{"compound": "tetragonal (P42/nmc) phase of ZrO2 doped with Sr on 6.25% of cation sites, with 3.12% of the O sites vacant for charge compensation", "system": "clamped to the polar phase's (111) plane at -2% biaxial strain, in its own lowest orientation, one quasi-random Zr30Sr2O62 cell", "method": "DFT (PBEsol)", "remark": "not checked against measurements; the tetragonal cell is distorted, and is tetragonal only on average", "smallest pseudocubic lattice constant [Å]": 5.107, "bpc (apc ≤ bpc ≤ cpc) [Å]": 5.111, "longest cell edge in the pseudocubic setting [Å]": 5.154}
{"compound": "vacancy-compensated Ca-doped Hf0.5Zr0.5O2 in the antipolar Pbca structure, 3.12% Ca on cation sites, 1.56% V_O on O sites", "system": "clamped to the polar phase's (001) plane at -1% biaxial strain, in its own lowest orientation, one quasi-random Zr16Hf15CaO63 cell", "method": "r2SCAN+rVV10", "remark": "not checked against measurements", "smallest pseudocubic lattice constant [Å]": 4.994, "bpc (apc ≤ bpc ≤ cpc) [Å]": 5.112, "longest cell edge in the pseudocubic setting [Å]": 5.200}
{"compound": "monoclinic (P21/c) HfO2", "system": "clamped to the polar phase's (011) plane at -2% biaxial strain, in its own lowest orientation", "method": "r2SCAN+rVV10", "remark": "not checked against measurements", "smallest pseudocubic lattice constant [Å]": 5.115, "bpc (apc ≤ bpc ≤ cpc) [Å]": 5.126, "longest cell edge in the pseudocubic setting [Å]": 5.370}
{"compound": "tetragonal (P42/nmc) ZrO2 with Ga on 12.5% of the cation sites and compensating vacancies on 3.12% of the O sites", "system": "stress-free, one quasi-random Zr28Ga4O62 cell", "method": "DFT-LDA", "remark": "not checked against measurements; the tetragonal cell is distorted, and is tetragonal only on average", "smallest pseudocubic lattice constant [Å]": 5.013, "bpc (apc ≤ bpc ≤ cpc) [Å]": 5.053, "longest cell edge in the pseudocubic setting [Å]": 5.090}
{"compound": "monoclinic (P21/c) ZrO2 with Y on 3.12% of the cation sites and F on 1.56% of the anion sites", "system": "stress-free, one quasi-random Zr31YO63F cell", "method": "DFT-LDA", "remark": "not checked against measurements", "smallest pseudocubic lattice constant [Å]": 5.098, "bpc (apc ≤ bpc ≤ cpc) [Å]": 5.185, "longest cell edge in the pseudocubic setting [Å]": 5.251}
{"compound": "vacancy-compensated Er-doped HfO2 in the antipolar Pbca structure, 12.5% Er on cation sites, 3.12% V_O on O sites", "system": "stress-free, one quasi-random Hf28Er4O62 cell", "method": "DFT-LDA", "remark": "not checked against measurements", "smallest pseudocubic lattice constant [Å]": 4.994, "bpc (apc ≤ bpc ≤ cpc) [Å]": 5.058, "longest cell edge in the pseudocubic setting [Å]": 5.192}
{"compound": "non-polar orthorhombic (Pbcn) HfO2 with Sr on 6.25% of the cation sites and compensating vacancies on 3.12% of the O sites, with the dopants filling adjacent cation planes in turn, normal to the polar phase's b axis", "system": "stress-free, Hf30Sr2O62 cell", "method": "DFT (r2SCAN)", "remark": "not checked against measurements", "smallest pseudocubic lattice constant [Å]": 4.954, "bpc (apc ≤ bpc ≤ cpc) [Å]": 5.246, "longest cell edge in the pseudocubic setting [Å]": 5.713}
{"compound": "Pca2₁ ZrO2 with 6.25% Y on cation sites, compensated by vacancies on 1.56% of O sites", "system": "clamped to the polar phase's (001) plane at +3% biaxial strain, in its own lowest orientation, one quasi-random Zr30Y2O63 cell", "method": "DFT-LDA", "remark": "not checked against measurements", "smallest pseudocubic lattice constant [Å]": 4.927, "bpc (apc ≤ bpc ≤ cpc) [Å]": 5.183, "longest cell edge in the pseudocubic setting [Å]": 5.377}
{"compound": "tetragonal (P42/nmc) ZrO2 with N on 3.12% of the anion sites and H on 3.12% of the anion sites", "system": "stress-free, Zr32O60N2H2 cell", "method": "hybrid DFT (HSE06)", "remark": "not checked against measurements", "smallest pseudocubic lattice constant [Å]": 5.071, "bpc (apc ≤ bpc ≤ cpc) [Å]": 5.078, "longest cell edge in the pseudocubic setting [Å]": 5.182}
{"compound": "antipolar orthorhombic (Pbca) Hf0.5Zr0.5O2 with Lu on 12.5% of the cation sites and Ta on 12.5% of the cation sites", "system": "stress-free, one quasi-random Hf12Zr12Lu4Ta4O64 cell", "method": "DFT (r2SCAN)", "remark": "not checked against measurements", "smallest pseudocubic lattice constant [Å]": 5.027, "bpc (apc ≤ bpc ≤ cpc) [Å]": 5.087, "longest cell edge in the pseudocubic setting [Å]": 5.245}
{"compound": "tetragonal (P42/nmc) ZrO2 with Si on 6.25% of the cation sites and Ce on 6.25% of the cation sites", "system": "stress-free, one quasi-random Zr28Si2Ce2O64 cell", "method": "r2SCAN+rVV10", "remark": "not checked against measurements; the tetragonal cell is distorted, and is tetragonal only on average", "smallest pseudocubic lattice constant [Å]": 5.083, "bpc (apc ≤ bpc ≤ cpc) [Å]": 5.093, "longest cell edge in the pseudocubic setting [Å]": 5.246}
{"compound": "vacancy-compensated Sc-doped ZrO2 in the antipolar Pbca structure, 6.25% Sc on cation sites, 1.56% V_O on O sites", "system": "clamped to the polar phase's (111) plane at +3% biaxial strain, in its own lowest orientation, one quasi-random Zr30Sc2O63 cell", "method": "DFT (PBEsol)", "remark": "not checked against measurements", "smallest pseudocubic lattice constant [Å]": 5.095, "bpc (apc ≤ bpc ≤ cpc) [Å]": 5.145, "longest cell edge in the pseudocubic setting [Å]": 5.293}
{"compound": "monoclinic (P21/c) HfO2 with Sc on 6.25% of the cation sites and W on 3.12% of the cation sites", "system": "stress-free, one quasi-random Hf29Sc2WO64 cell", "method": "DFT (PBEsol)", "remark": "not checked against measurements", "smallest pseudocubic lattice constant [Å]": 5.089, "bpc (apc ≤ bpc ≤ cpc) [Å]": 5.168, "longest cell edge in the pseudocubic setting [Å]": 5.265}
{"compound": "Sc/Ta co-substituted HfO2 (monoclinic, P21/c) with cation fractions of 6.25% and 6.25%, respectively", "system": "stress-free, one quasi-random Hf28Sc2Ta2O64 cell", "method": "DFT (r2SCAN)", "remark": "not checked against measurements", "smallest pseudocubic lattice constant [Å]": 5.102, "bpc (apc ≤ bpc ≤ cpc) [Å]": 5.170, "longest cell edge in the pseudocubic setting [Å]": 5.285}
{"compound": "ZrO2 in the antipolar Pbca structure with a cation-site Ce doping level of 6.25%", "system": "stress-free, one quasi-random Zr30Ce2O64 cell", "method": "DFT (r2SCAN)", "smallest pseudocubic lattice constant [Å]": 5.075, "bpc (apc ≤ bpc ≤ cpc) [Å]": 5.124, "longest cell edge in the pseudocubic setting [Å]": 5.287}
{"compound": "polar orthorhombic (Pca21) ZrO2 with Ba on 3.12% of the cation sites and compensating vacancies on 1.56% of the O sites", "system": "clamped to the polar phase's (111) plane at +1% biaxial strain, in its own lowest orientation, one quasi-random Zr31BaO63 cell", "method": "DFT (r2SCAN)", "remark": "not checked against measurements", "smallest pseudocubic lattice constant [Å]": 5.095, "bpc (apc ≤ bpc ≤ cpc) [Å]": 5.139, "longest cell edge in the pseudocubic setting [Å]": 5.331}
{"compound": "P21/c Hf0.5Zr0.5O2 with 3.12% of the cations replaced by Ba, charge-balanced by O vacancies at 1.56% site concentration", "system": "clamped to the polar phase's (111) plane at -1% biaxial strain, in its own lowest orientation, one quasi-random Zr16Hf15BaO63 cell", "method": "r2SCAN+rVV10", "remark": "not checked against measurements; the monoclinic phase is strongly distorted", "smallest pseudocubic lattice constant [Å]": 5.083, "bpc (apc ≤ bpc ≤ cpc) [Å]": 5.163, "longest cell edge in the pseudocubic setting [Å]": 5.379}
{"compound": "co-substituted orthorhombic HfO2 (space group Pbcn, No. 60) with 6.25% Sc occupancy of the cation sites and 3.12% F occupancy of the anion sites", "system": "stress-free, one quasi-random Hf30Sc2O62F2 cell", "method": "DFT (r2SCAN)", "remark": "not checked against measurements", "smallest pseudocubic lattice constant [Å]": 4.904, "bpc (apc ≤ bpc ≤ cpc) [Å]": 5.226, "longest cell edge in the pseudocubic setting [Å]": 5.739}
{"compound": "La/Ta co-substituted Hf0.5Zr0.5O2 (monoclinic, P21/c) with cation fractions of 6.25% and 6.25%, respectively", "system": "clamped to the polar phase's (001) plane at -2% biaxial strain, in its own lowest orientation, one quasi-random Hf14Zr14La2Ta2O64 cell", "method": "DFT (r2SCAN)", "remark": "not checked against measurements", "smallest pseudocubic lattice constant [Å]": 4.987, "bpc (apc ≤ bpc ≤ cpc) [Å]": 5.185, "longest cell edge in the pseudocubic setting [Å]": 5.442}
{"compound": "vacancy-compensated La-doped Hf0.5Zr0.5O2 in the antipolar Pbca structure, 6.25% La on cation sites, 1.56% V_O on O sites", "system": "clamped to the polar phase's (001) plane at -2% biaxial strain, in its own lowest orientation, one quasi-random Hf15Zr15La2O63 cell", "method": "DFT (r2SCAN)", "remark": "not checked against measurements", "smallest pseudocubic lattice constant [Å]": 4.976, "bpc (apc ≤ bpc ≤ cpc) [Å]": 5.192, "longest cell edge in the pseudocubic setting [Å]": 5.290}
{"compound": "P21/c HfO2 with 12.5% of the cations replaced by Sc, charge-balanced by O vacancies at 3.12% site concentration", "system": "stress-free, one quasi-random Hf28Sc4O62 cell", "method": "DFT (PBEsol)", "remark": "not checked against measurements", "smallest pseudocubic lattice constant [Å]": 5.114, "bpc (apc ≤ bpc ≤ cpc) [Å]": 5.158, "longest cell edge in the pseudocubic setting [Å]": 5.269}
{"compound": "tetragonal P42/nmc Hf0.5Zr0.5O2 with Sc substituting 6.25% of the cation sites and F substituting 3.12% of the anion sites", "system": "stress-free, one quasi-random Hf15Zr15Sc2O62F2 cell", "method": "DFT (r2SCAN)", "remark": "not checked against measurements", "smallest pseudocubic lattice constant [Å]": 5.080, "bpc (apc ≤ bpc ≤ cpc) [Å]": 5.082, "longest cell edge in the pseudocubic setting [Å]": 5.216}
{"compound": "antipolar orthorhombic (Pbca) ZrO2 with Al on 3.12% of the cation sites and Ta on 3.12% of the cation sites", "system": "stress-free, one quasi-random Zr30AlTaO64 cell", "method": "DFT (r2SCAN)", "remark": "not checked against measurements", "smallest pseudocubic lattice constant [Å]": 5.031, "bpc (apc ≤ bpc ≤ cpc) [Å]": 5.084, "longest cell edge in the pseudocubic setting [Å]": 5.249}
{"compound": "Gd,Ta co-doped antipolar orthorhombic Pbca HfO2 with 6.25% Gd and 6.25% Ta on the cation sites", "system": "stress-free, one quasi-random Hf28Gd2Ta2O64 cell", "method": "DFT (r2SCAN)", "remark": "not checked against measurements", "smallest pseudocubic lattice constant [Å]": 5.025, "bpc (apc ≤ bpc ≤ cpc) [Å]": 5.080, "longest cell edge in the pseudocubic setting [Å]": 5.240}
{"compound": "monoclinic (P21/c) HfO2 with Ca on 3.12% of the cation sites and compensating vacancies on 1.56% of the O sites", "system": "clamped to the polar phase's (001) plane at +3% biaxial strain, in its own lowest orientation, one quasi-random Hf31CaO63 cell", "method": "DFT (PBEsol)", "remark": "not checked against measurements", "smallest pseudocubic lattice constant [Å]": 5.087, "bpc (apc ≤ bpc ≤ cpc) [Å]": 5.172, "longest cell edge in the pseudocubic setting [Å]": 5.389}
{"compound": "tetragonal (P42/nmc) HfO2 with Ce on 6.25% of the cation sites", "system": "clamped to the polar phase's (001) plane at -3% biaxial strain, in its own lowest orientation, one quasi-random Hf30Ce2O64 cell", "method": "DFT (r2SCAN)", "remark": "not checked against measurements", "smallest pseudocubic lattice constant [Å]": 4.906, "bpc (apc ≤ bpc ≤ cpc) [Å]": 5.110, "longest cell edge in the pseudocubic setting [Å]": 5.272}
{"compound": "nonpolar orthorhombic Pbcn polymorph of Hf0.5Zr0.5O2 at cation fractions of 6.25% Ga and 6.25% Ta", "system": "stress-free, one quasi-random Hf14Zr14Ga2Ta2O64 cell", "method": "r2SCAN+rVV10", "remark": "not checked against measurements", "smallest pseudocubic lattice constant [Å]": 4.923, "bpc (apc ≤ bpc ≤ cpc) [Å]": 5.166, "longest cell edge in the pseudocubic setting [Å]": 5.649}
{"compound": "tetragonal Hf0.5Zr0.5O2 (P42/nmc)", "system": "stress-free, one quasi-random Hf16Zr16O64 cell", "method": "DFT-LDA", "smallest pseudocubic lattice constant [Å]": 5.017, "bpc (apc ≤ bpc ≤ cpc) [Å]": 5.017, "longest cell edge in the pseudocubic setting [Å]": 5.107}
{"compound": "antipolar o-Hf0.5Zr0.5O2 (Pbca) containing 3.12% Y and 3.12% Ga on a cation basis plus compensating V_O on 1.56% of the O sublattice", "system": "stress-free, one quasi-random Hf15Zr15YGaO63 cell", "method": "r2SCAN+rVV10", "remark": "not checked against measurements", "smallest pseudocubic lattice constant [Å]": 5.019, "bpc (apc ≤ bpc ≤ cpc) [Å]": 5.078, "longest cell edge in the pseudocubic setting [Å]": 5.235}
{"compound": "Ga/Ta co-substituted Hf0.5Zr0.5O2 (monoclinic, P21/c) with cation fractions of 3.12% and 3.12%, respectively", "system": "stress-free, one quasi-random Hf15Zr15GaTaO64 cell", "method": "hybrid DFT (HSE06)", "remark": "not checked against measurements", "smallest pseudocubic lattice constant [Å]": 5.126, "bpc (apc ≤ bpc ≤ cpc) [Å]": 5.164, "longest cell edge in the pseudocubic setting [Å]": 5.313}
{"compound": "HfO2, tetragonal, S.G. P42/nmc, cation sites 3.12% Al and 3.12% Nb", "system": "stress-free, one quasi-random Hf30AlNbO64 cell", "method": "DFT (PBEsol)", "remark": "not checked against measurements; the tetragonal cell has distorted in this method", "smallest pseudocubic lattice constant [Å]": 5.044, "bpc (apc ≤ bpc ≤ cpc) [Å]": 5.074, "longest cell edge in the pseudocubic setting [Å]": 5.208}
{"compound": "N-doped antipolar Pbca ZrO2 (3.12% of anion sites) with charge-compensating vacancies on 1.56% of the O sites", "system": "stress-free, Zr32O61N2 cell", "method": "DFT-LDA", "remark": "not checked against measurements", "smallest pseudocubic lattice constant [Å]": 4.994, "bpc (apc ≤ bpc ≤ cpc) [Å]": 5.052, "longest cell edge in the pseudocubic setting [Å]": 5.206}